First-principles data

hydroxylated α-Al$_{2}$O$_{3}$(0001) surface bearing 5.1 terminal OH and 5.1 bridging OH per nm², reaction O-H* + ZrCl4 → O-ZrCl3* + HCl (first ligand exchange), 1.37 nm² supercell
functional: transition-state theory on rev-vdW-DF2//r2SCAN+rVV10
remark: r2SCAN+rVV10 missed its lab check on barriers; other bonds change too; the products lie above the transition state
decadic logarithm of the unimolecular rate constant (s⁻¹) for reaction of the adsorbed complex at 100 °C: -2.6
decadic logarithm of the unimolecular rate constant (s⁻¹) for reaction of the adsorbed complex at 200 °C: 0.5
decadic logarithm of the unimolecular rate constant (s⁻¹) for reaction of the adsorbed complex at 300 °C: 2.4
decadic logarithm of the unimolecular rate constant (s⁻¹) for reaction of the adsorbed complex at 400 °C: 3.8